{"formula": "Pd5Ag2Cu2Sn3", "sg": "Imm2", "xc": "BEEF-vdW", "remark": "doubtful: it includes the strain energy of another functional's geometry", "E_f [eV/atom]": -0.24}
{"formula": "hexagonal Ta₄B₇P", "sg": "P6/mmm", "case": "widely separated impurity pair", "xc": "OFR2", "remark": "doubtful: it includes the strain energy of another functional's geometry", "E(pair) − E(isolated defects) [eV]": -1.260}
{"formula": "LuPb2", "sg": "I4/mmm", "case": "(001) surface, 11.0 Å film", "xc": "HSE", "calculated band gap Eg [eV]": 0.00}
{"formula": "stannite copper cadmium tin sulphide", "case": "Tl substituting for Cd (TlCd), 1 out of 4", "xc": "r²SCAN", "length of lattice vector a [Å]": 5.636, "cell length c [Å]": 10.85, "average of the 4 shortest interatomic distances from the doping site [Å]": 2.735, "ΔV/V (per-atom volumes) [%]": 1.650}
{"formula": "InGaTe3", "sg": "Cmc21", "xc": "r2SCAN+D3(BJ)", "strong-absorption onset (α = 10 μm⁻¹) [eV]": 1.747, "reflectivity R(λ = 589 nm) [%]": 37.92, "index of refraction n for 589 nm light": 3.948, "extinction coefficient κ (λ = 589 nm)": 0.978, "index of refraction n for 193 nm light": 1.377}
{"formula": "triclinic Ir₄Rh₆NiPt₃", "sg": "P1", "xc": "GGA-PBEsol", "average DOS within approximately ±0.4 eV of the Fermi level [states/eV per atom]": 1.334, "enthalpy of mixing ΔH_mix from the C2/m end members Ir₂Rh₃Pt₂ and Ir₂Rh₃Ni₂ [meV/atom]": 2.309}
{"formula": "tetragonal AlZrTaO₆", "sg": "P4₂nm", "case": "neutral missing Ta atom (VTa), 36-atom supercell, referenced to the pure elements", "xc": "GGA-PBEsol", "E_f [eV]": 17.14}
{"formula": "monoclinic Sn₂PtS₆", "sg": "C2/m", "case": "atomically thin sheet, 1-layer slab", "xc": "optB86b-vdW", "E_vac − E_VBM [eV]": 6.45}
{"formula": "orthorhombic Sc₅PBi₂As₂", "sg": "Imm2", "xc": "PET-OMat-S (machine-learned potential)", "speed of sound (shear waves, polycrystal) [km s⁻¹]": 2.549, "Debye temperature from elastic constants [K]": 297.5}
{"formula": "cubic SrCa₇", "sg": "Fm3̄m", "case": "La substituting for Sr (LaSr), 1 out of 4", "xc": "r2SCAN+SOC", "ΔE_sub [eV]": 0.30}
{"formula": "hexagonal Sc₃Pd₂Zn₃", "sg": "P6̄2m", "case": "neutral Pd self-interstitial (Pdᵢ), 24-atom supercell, referenced to the pure elements", "xc": "BEEF-vdW", "remark": "doubtful: it includes the strain energy of another functional's geometry", "E_f [eV]": -1.05}
{"formula": "monoclinic W₂V₂S₅Te₃", "sg": "Pm", "case": "neutral missing W atom (Va_{W}) (4-fold site), 24-atom supercell, referenced to the pure elements", "xc": "rVV10", "E_f [eV]": 2.77}
{"formula": "trigonal MgHgZn₄S₆", "sg": "P3m1", "case": "neutral Hg antisite on the Zn site (HgZn) (site 1 of 4), 36-atom supercell, referenced to the pure elements", "xc": "HSE", "remark": "doubtful: it includes the strain energy of another functional's geometry", "E_f [eV]": 1.54}
{"formula": "SrLaCuSe3", "sg": "P21/m", "case": "(010) surface, 10.3 Å film", "xc": "GGA-PBEsol", "CBM depth below vacuum [eV]": 3.70}
{"formula": "orthorhombic Fe₂NiTe₂", "sg": "Ibam", "case": "atomically thin sheet, 2 ML", "xc": "rVV10", "work function Φ [eV]": 4.29}
{"formula": "trigonal K₂CuCoH₆ (112̄0)", "sg": "P3̄m1", "case": "film 11.1 angstroms in thickness", "xc": "DFT-LDA", "CBM depth below vacuum [eV]": 2.52}
{"formula": "triclinic InAg₈Te₆", "sg": "P1", "case": "near pair", "xc": "HSE", "remark": "doubtful: it includes the strain energy of another functional's geometry", "E(pair) − E(isolated defects) [eV]": -0.475}
{"formula": "MgLa2CBi", "sg": "P4/mmm", "case": "neutral C-on-Bi antisite, 40-atom cell", "xc": "HSE", "remark": "doubtful", "average DOS within approximately ±0.4 eV of the Fermi level [states/eV per atom]": 0.313}
{"formula": "orthorhombic FeCoPt₂ (110)", "sg": "Pmmm", "case": "film 6.5 angstroms in thickness", "xc": "GGA-PBEsol", "surface energy γ [J m⁻²]": 2.05}
{"formula": "monoclinic Ge₄SSe₃", "sg": "P2₁/m", "case": "atomically thin sheet, 1-layer slab", "xc": "HSE", "remark": "doubtful: it includes the strain energy of another functional's geometry", "E_f [eV/atom]": -0.15}
{"formula": "hexagonal CaIn₂Bi₂", "sg": "P6₃/mmc", "xc": "PET-OMAD-S (machine-learned potential)", "remark": "without LO-TO splitting", "highest phonon wavenumber at q = 0 (without LO–TO splitting) [1/cm]": 171}
{"formula": "trigonal Pd₂Te₃", "sg": "P3̄m1", "xc": "vdW-DF-C09", "average DOS within approximately ±0.4 eV of the Fermi level [states/eV per atom]": 0.520}
{"formula": "triclinic NaIBr₃", "sg": "P1̄", "case": "S substituting for Br (SBr) (3-fold site), 1 out of 18", "xc": "DFT-LDA", "calculated largest eigenvalue gap in the neighborhood of the Fermi level [eV]": 0.842, "calculated electronic gap between occupied and empty levels [eV]": 0.225}
{"formula": "Be12W", "sg": "I4/mmm", "case": "neutral W vacancy, 52-atom cell, Be-rich", "xc": "DFT-LDA", "remark": "doubtful: it includes the strain energy of another functional's geometry", "E_f [eV]": 1.80}